Calculated properties

[PBEsol on HSE06 geometries] zincblende Si0.5Ge0.5, F–vacancy defect pair (F_i–V_Ge), an ordered alloy, charge -1, spin 1, about Cs symmetry, nucleus: Si with 1 F at 1.63 Å and 3 Si at 2.34 Å, part of the defect, 4.12 Å from the atom with the most spin (remark: the isotropic part lacks core polarization): isotropic hyperfine constant a(²⁹Si) = -0.56 MHz, axial component b of the ²⁹Si hyperfine tensor (A∥ = a + 2b) = 0.30 MHz
[HSE06] diamond cubic Si, Si vacancy (V_Si), charge -1, spin 1/2, about C2v symmetry, nucleus: Si with 4 Si at 2.36 to 2.38 Å, 4.05 Å from the atom with the most spin, mean of 2 alike (remark: not the lowest state that a search found; the ground state is unsure; rough, as it's sensitive to the k-mesh; the isotropic part lacks core polarization): isotropic hyperfine constant a(²⁹Si) = -24.8 MHz, axial component b of the ²⁹Si hyperfine tensor (A∥ = a + 2b) = -3.97 MHz
[r²SCAN on HSE06 geometries] β-Si3N4, N-on-Si antisite (N_Si), charge -2, spin 1/2, about C1 symmetry, nucleus: Si with 4 N at 1.72 to 1.78 Å, 2.6 Å from the atom with the most spin (remark: the isotropic part lacks core polarization): isotropic hyperfine constant a(²⁹Si) = 4.72 MHz, axial component b of the ²⁹Si hyperfine tensor (A∥ = a + 2b) = -0.84 MHz
[HSE06] 4H-SiC, Mg substituting for Si (Mg_Si), 4H polytype, charge 0, spin 1, on the quasi-cubic site of Si, about Cs symmetry, nucleus: Si with 4 C at 1.85 to 1.89 Å, 1.85 Å from the atom with the most spin, mean of 2 alike (remark: the isotropic part lacks core polarization): isotropic hyperfine constant a(²⁹Si) = 14.0 MHz, axial component b of the ²⁹Si hyperfine tensor (A∥ = a + 2b) = -0.40 MHz
[DD-PBE0 on HSE06 geometries] Si2N2O (Cmc21), H–Al defect pair (H_i–Al_Si), charge +1, spin 1/2, about C1 symmetry, nucleus: Si with 1 O at 1.61 Å and 3 N at 1.70 to 1.77 Å, 1.77 Å from the atom with the most spin (remark: the isotropic part lacks core polarization): isotropic hyperfine constant a(²⁹Si) = 27.7 MHz, axial component b of the ²⁹Si hyperfine tensor (A∥ = a + 2b) = 0.37 MHz
[DD-PBE0 on HSE06 geometries] alpha-quartz SiO2 (P3221), N–Ge defect pair (N_O–Ge_Si), charge +1, spin 1, about C1 symmetry, nucleus: Si with 3 O at 1.58 Å and 1 N at 1.81 Å, 1.81 Å from the atom with the most spin (remark: the isotropic part lacks core polarization): isotropic hyperfine constant a(²⁹Si) = 21.3 MHz, axial component b of the ²⁹Si hyperfine tensor (A∥ = a + 2b) = -0.49 MHz